| formula | symmetry | functional | result |
|---|---|---|---|
| C32H28Br2N8O2 | P-1 | r²SCAN+rVV10 | 2p orbital population per C atom (occupied states) 2.8; carbon 2p band centre (filled states only, valence band top at zero) -4.89 eV; 1s orbital population per H atom (occupied states) 0.6; hydrogen 1s band centre (filled states only, valence band top at zero) -5.65 eV; 2p orbital population per O atom (occupied states) 4.5; oxygen 2p band centre (filled states only, valence band top at zero) -4.45 eV |
| orthorhombic Ga6Fe6Sc | No. 71 | DFT-r2SCAN | 400–700 nm absorption cross section per volume of a sphere in water in the small-particle limit 15 μm²/μm³; 700–1350 nm absorption cross section per volume of a sphere in water in the small-particle limit 4.9 μm²/μm³ |
| Tl8USe6 | R-3 | r²SCAN+rVV10 | magnetic moment per atom 0.0 μB/atom |
| monoclinic Cr2PdNa3S6 | No. 12 | DFT-r2SCAN | ΔHf -1.0 eV/atom |
| orthorhombic MnSr2As2 | No. 72 | r²SCAN+rVV10 shifted to the HSE06 gap | theoretical blueshift of the absorption onset from the bandgap 0.11 eV; direct absorption onset at α = 10 μm⁻¹ 2.19 eV; linear absorption coefficient (direct transitions, 589 nm) 4.6 per μm; maximum theoretical PV efficiency for a 0.5-micrometer-thick absorber (direct absorption only) 23.8 % |
| tetragonal ordered YPd2Ge0.5Si1.5 | No. 115 | DFT-r2SCAN | nearest-neighbour bond length d(Pd–Si) 2.38 angstrom; nearest-neighbour bond length d(Pd–Ge) 2.47 angstrom; nearest-neighbour bond length d(Y–Pd) 3.18 angstrom |
| monoclinic FeSrO2I | No. 12 | r²SCAN+U | theoretical bandgap energy 1.9 eV |
| monoclinic AgCuRb4As2 | No. 12 | r²SCAN+rVV10 | nearest-neighbour bond length d(Cu–As) 2.33 angstrom; nearest-neighbour bond length d(Ag–As) 2.53 angstrom; nearest-neighbour bond length d(Rb–As) 3.53 angstrom |